Computed values

Compound & Symmetry & Theory & Remark & Formation enthalpy [eV/atom] \\
\hline
BaFeCoP2 & C2 & r2SCAN+rVV10 & doubtful: it includes the strain energy of another functional's geometry & -0.83 \\
YAg$_5$ & C2/m & r2SCAN+SOC & doubtful: it includes the strain energy of another functional's geometry & -0.11 \\
LuInAl$_2$O$_6$ & P4/mmm & SevenNet-l3i5 (machine-learned potential) & - & -2.49 \\
CsNaPdSe$_2$ & Imm2 & PBEsol & - & -0.79 \\